Crystal & Symmetry & System & Method & Remark & Principal ¹³C hyperfine value (smallest in size) [MHz] & Principal ¹³C hyperfine value (middle in size) [MHz] & Principal ¹³C hyperfine value (largest in size) [MHz] & Core-polarization part of the isotropic ¹³C hyperfine coupling [MHz] \\
\hline
zincblende SiC & - & vanadium incorporated on the silicon sublattice, 3C polytype, charge 0, spin 1/2, about D2d symmetry, nucleus: C with 4 Si at 1.88 to 1.89 Å, 4.76 Å from the atom with the most spin, mean of 8 alike & HSE & - & 0.84 & 0.90 & 1.31 & 0.07 \\
C & Fd-3m & As on C's site next to interstitial C, charge 0, spin 1/2, about Cs symmetry, nucleus: C with 4 C at 1.50 to 1.56 Å, 2.17 Å from the atom with the most spin, mean of 2 alike & HSE & its atoms moved far from the named sites & 39.1 & 39.8 & 51.2 & -2.57 \\